Computed values

[rev-vdW-DF2//r2SCAN+rVV10] clean (0001) facet of Ru, reaction Ru(EtCp)2 → C14H17Ru* + H* (by C-H scission; Ru(EtCp)2 = bis(ethylcyclopentadienyl)ruthenium) at a full inhibitor layer of pinacolborane (bound by HBpin → BC6H12O2* + ½ H2; 2.5 per nm²), less one molecule per cell,, 1.57 nm² supercell (remark: not checked against measurements; an unconfirmed saddle): TS energy relative to separated reactants = -0.14 eV, activation barrier from the adsorbed state = 0.11 eV, transition-state energy difference between the inhibited and uninhibited surfaces (inhibited − uninhibited, each at its best site) = 1.70 eV
[rev-vdW-DF2//r2SCAN+rVV10] clean (110) facet of Mo, reaction [C4H9S]* + MoO2Cl2 → Cl* + [C4H9S]MoO2Cl* at a full inhibitor layer of butanethiol (bound by BuSH → C4H9S* + ½ H2; 5.9 per nm²), less one molecule per cell,, 1.54 nm² supercell (remark: not checked against measurements; the top may be a constrained point on the way into the layer; the top of the way in, as none of the reaction's own was located): TS energy relative to separated reactants = 0.04 eV
[r2SCAN+rVV10] pristine TiN(100), reaction [C5H7O2]* + Mo(cht)(CO)3 → [C5H7O2]Mo(cht)(CO)2* + CO (Mo(cht)(CO)3 = tricarbonyl(cycloheptatriene)molybdenum) at a full inhibitor layer of acetylacetone (enol) (bound by Hacac → C5H7O2* + ½ H2; 3.4 per nm²), 1.78 nm² supercell (remark: not checked against measurements; from a constrained structure, not a true saddle): TS energy relative to separated reactants = 4.60 eV
[r2SCAN+rVV10] amorphous Si3N4 film surface with NH2 and NH site densities of 4.3 and 4.3 nm⁻², respectively, reaction N-H* + MoCp2H2 → N-MoH(C5H5)2* + H2 (MoCp2H2 = bis(cyclopentadienyl)dihydridomolybdenum) at a full inhibitor layer of acetic acid (bound by AcOH + NH2* → C2H3O2* + NH3; 4.3 per nm²), 1.16 nm² supercell (remark: not checked against measurements; a spectator ligand has slipped on or left its metal; an unconfirmed saddle; its edge-sharing tetrahedra may be unusually reactive; one patch of a glass that a learned potential made; the slab has a lower form): TS energy relative to separated reactants = 2.37 eV, activation barrier from the adsorbed state = 3.20 eV, transition-state energy difference between the inhibited and uninhibited surfaces (inhibited − uninhibited, each at its best site) = 0.55 eV
[HSE06-D3(BJ)//r2SCAN+rVV10] amorphous HfO2 with 6.7 OH per nm², reaction Hf(NEtMe)4 → HfC12H32N4(H)* (in which the surface's O-H bond parts, with what it took from the surface in brackets; Hf(NEtMe)4 = tetrakis(ethylmethylamido)hafnium) at a full inhibitor layer of bis(dimethylamino)dimethylsilane (bound by SiMe2(NMe2)2 + H* → SiC4H12N* + C2H7N; 1.7 per nm²), 1.19 nm² cell (remark: not checked against measurements; one patch of a glass that a learned potential made): TS energy relative to separated reactants = -0.55 eV, transition-state energy difference between the inhibited and uninhibited surfaces (inhibited − uninhibited, each at its best site) = 1.21 eV
[r2SCAN+rVV10] clean (110) facet of W, reaction [C4H10Si]H* + Hf(NMe2)4 → [C4H10Si]Hf(NMe2)3* + HNMe2 (Hf(NMe2)4 = tetrakis(dimethylamido)hafnium) at a full inhibitor layer of butylsilane (bound by SiH3(nBu) → SiC4H11* + ½ H2; 4.7 per nm²), 1.48 nm² supercell (remark: not checked against measurements; from a constrained structure, not a true saddle): TS energy relative to separated reactants = 4.33 eV, activation barrier from the adsorbed state = 4.95 eV
[r2SCAN+rVV10] clean (111) facet of Cu, reaction AlHMe2 → AlMe2* + H* (AlHMe2 = hydridodimethylaluminium) at a full inhibitor layer of butanethiol (bound by BuSH → C4H9S* + ½ H2; 6.1 per nm²), 1.48 nm² supercell (remark: not checked against measurements; the top may be a constrained point on the way into the layer): TS energy relative to separated reactants = 1.79 eV
[rev-vdW-DF2//r2SCAN+rVV10] bare amorphous Al2O3 substrate, reaction RuCp2 → Ru(C5H5)* + C5H5* (RuCp2 = bis(cyclopentadienyl)ruthenium), 1.11 nm² supercell (remark: r2SCAN+rVV10 missed its lab check on barriers; a lower path may exist; one patch of a glass that a learned potential made): TS energy relative to separated reactants = 1.47 eV
[HSE06-D3(BJ)//r2SCAN+rVV10] amorphous SiO2 with 4.1 OH per nm², reaction O-H* + TiI4 → O-TiI3* + HI at a full inhibitor layer of (dimethylamino)trimethylsilane (bound by SiMe3(NMe2) + H* → SiC3H9* + C2H7N; 2.8 per nm²), 1.45 nm² cell (remark: not checked against measurements; one patch of a glass that a learned potential made; the slab has a lower form): TS energy relative to separated reactants = 1.62 eV, activation barrier from the adsorbed state = 2.33 eV, transition-state energy difference between the inhibited and uninhibited surfaces (inhibited − uninhibited, each at its best site) = 2.25 eV, ΔE_r for forming the adsorbed products from the non-interacting reactants = 1.12 eV, overall reaction energy, separated reactants to separated products = 1.24 eV
[ωB97M-V//r2SCAN+rVV10] Si0.5Ge0.5(100) with OH on each dimer's Si and H on its Ge, on alternate sides of the row, reaction O-[C3H9Si]* + Hf(NMe2)4 → O-Hf(NMe2)3* + [C3H9Si]NMe2 (Hf(NMe2)4 = tetrakis(dimethylamido)hafnium) at a full inhibitor layer of (dimethylamino)trimethylsilane (bound by SiMe3(NMe2) + H* → SiC3H9* + C2H7N; 3.3 per nm²), 1.22 nm² supercell (remark: not checked against measurements; from a constrained structure, not a true saddle; one random arrangement of the alloy): TS energy relative to separated reactants = 2.25 eV, activation barrier from the adsorbed state = 2.96 eV
[rev-vdW-DF2//r2SCAN+rVV10] clean (0001) facet of Co, reaction Hf(NMe2)4 → C8H23HfN4* + H* (by C-H scission; Hf(NMe2)4 = tetrakis(dimethylamido)hafnium) at a full inhibitor layer of butylphosphonic acid (bound by BuPO3H2 → PC4H10O3* + ½ H2; 5.4 per nm²), 1.47 nm² supercell (remark: not checked against measurements; a surface atom is drawn up, over an unknown barrier; from a constrained structure, not a true saddle): TS energy relative to separated reactants = 6.50 eV, activation barrier from the adsorbed state = 7.00 eV